[r²SCAN+U] Co8(IO3F)(SO4)7 (space group Cm): energy of formation = -1.5 eV per atom
[DFT (r2SCAN)] rhombohedral Mg22LuNd6 (space group R3m), no spin: energy of formation = -0.1 eV per atom
[DFT (r2SCAN)] hexagonal AlBiBa2O6 (space group P63mc): energy of formation = -2.4 eV per atom
[DFT (r2SCAN)] LaZr4(CN2)2N5 (space group R3m): energy of formation = -1.3 eV per atom
[r²SCAN+rVV10] orthorhombic FrBO2 (space group Pnma): energy of formation = -2.4 eV per atom
[DFT (r2SCAN)] monoclinic AlBeSiAs3 (space group C2): energy of formation = -0.4 eV per atom
[DFT (r2SCAN)] hexagonal Al2O3 (space group P63/mmc): energy of formation = -3.2 eV per atom [experiment: Al2O3 (α, R-3c): formation enthalpy = -1675.7 kJ/mol]
[DFT (r2SCAN)] rhombohedral PtRu (space group R-3m): energy of formation = 0.0 eV per atom